{"compound": "W2MgBa3O9", "space_group": "C2, no. 5", "method": "r2SCAN+U", "Bader partial charge averaged over Ba sites [e]": 1.58, "Bader partial charge averaged over Mg sites [e]": 1.77, "Bader partial charge averaged over W sites [e]": 2.80, "Bader partial charge averaged over O sites [e]": -1.35}
{"compound": "Zr6Rh2N", "space_group": "C2/m", "method": "DFT (r2SCAN)", "Zr-4d N(EF) per eV per Zr atom": 0.98, "Rh-4d N(EF) per eV per Rh atom": 0.43, "N-2p N(EF) per eV per N atom": 0.073}
{"compound": "Pd2Ag3", "space_group": "P21/m", "method": "DFT (r2SCAN)", "optical absorption per unit volume of a small spherical particle in water between 400 and 700 nm [μm²/μm³]": 22, "optical absorption per unit volume of a small spherical particle in water between 700 and 1350 nm [μm²/μm³]": 5.4}
{"compound": "CdRb3B5O10", "space_group": "P21/c, no. 14", "method": "DFT (r2SCAN)", "atomic volume [Å³ per atom]": 15}
{"compound": "La3Ge5", "space_group": "Fdd2", "method": "DFT (r2SCAN)", "remark": "metallic, and in good metals electrons carry most of the heat", "ratio of bulk to shear moduli (K/G)": 1.71, "longitudinal elastic wave velocity (vl) [km s⁻¹]": 4.37, "vt [km s⁻¹]": 2.50, "mean sound velocity vm [km s⁻¹]": 2.78, "θD [K]": 283, "glass limit of κ_lat [W m-1 K-1]": 0.61}
{"compound": "thorium(IV) selenide", "space_group": "Pnma, no. 62", "method": "r2SCAN+rVV10", "average Bader volume per Th atom [Å^3]": 21.2, "average Bader volume per Se atom [Å^3]": 27.6}
{"compound": "La2MgHfO6", "space_group": "R-3", "method": "DFT (r2SCAN)", "main component Vzz of the EFG tensor at La [×10²¹ V/m²]": 16.3, "EFG asymmetry (La)": 0.00, "absolute value of eQV_zz/h at the lanthanum nucleus [MHz]": 81.2, "highest-frequency La NQR line [MHz]": 17.4, "main component Vzz of the EFG tensor at Mg [×10²¹ V/m²]": 0.41, "EFG asymmetry (Mg)": 0.00}
{"compound": "AuNi2Y3", "space_group": "P4/mmm, no. 123", "method": "DFT (r2SCAN)", "hyperbolic spectral bandwidth Δ(ħω) [eV]": 0.00, "average interband ε₂ between 800 and 2500 nm": 16}
{"compound": "AlGa3N4", "space_group": "P-43m, no. 215", "method": "DFT (r2SCAN)", "n(N 2p) per atom summed over filled states": 4.3, "occupied N 2p band centre relative to the VBM [eV]": -2.61}
{"compound": "Rh2CrAl", "space_group": "P4/mmm", "method": "DFT (r2SCAN)", "computed energy band gap [eV]": 0.0}
{"compound": "PuInMgCl6", "space_group": "P-31c, no. 163", "method": "r2SCAN+U", "absolute value of eQV_zz/h at the indium nucleus [MHz]": 17.6, "highest-frequency In NQR line [MHz]": 2.91, "main component Vzz of the EFG tensor at Cl [×10²¹ V/m²]": -5.04, "EFG asymmetry (Cl)": 0.15, "absolute value of eQV_zz/h at the chlorine nucleus [MHz]": 9.95, "highest-frequency Cl NQR line [MHz]": 4.99}
{"compound": "HfRhCuIn", "space_group": "F-43m", "method": "DFT (r2SCAN)", "distance between the nearest hafnium and copper atoms [Å]": 2.78, "distance between the nearest hafnium and rhodium atoms [Å]": 2.78, "distance between the nearest rhodium and indium atoms [Å]": 2.78}
{"compound": "IrSn4", "space_group": "P3121", "method": "DFT (r2SCAN)", "average Bader volume per Ir atom [Å^3]": 23.5, "average Bader volume per Sn atom [Å^3]": 23.3}
{"compound": "ZnY2BaS5", "space_group": "I4/mcm, no. 140", "method": "DFT (r2SCAN)", "main component Vzz of the EFG tensor at Zn [×10²¹ V/m²]": -3.13, "EFG asymmetry (Zn)": 0.00, "absolute value of eQV_zz/h at the zinc nucleus [MHz]": 9.23, "highest-frequency Zn NQR line [MHz]": 2.77}
{"compound": "ZnHgS2", "space_group": "Pmn21, no. 31", "method": "hybrid DFT (HSE06)", "computed energy band gap [eV]": 1.5}
{"compound": "Sr3ScB3O9", "space_group": "R-3, no. 148", "method": "DFT (r2SCAN)", "hydrostatic pressure coefficient of the energy gap [meV/GPa]": 29.9, "computed volumetric deformation potential of the energy gap [eV]": -2.60, "computed rate of change of the minimum vertical gap with the natural logarithm of volume [eV]": -2.44, "B [GPa]": 87.0}